DFT results

| formula | space group | method | remark | top zone-centre optical mode [cm^-1] |
|---|---|---|---|---|
| Ge5SnS5Se | P3m1 | MACE-MPA-0 (machine-learned potential) | without LO-TO splitting | 264 |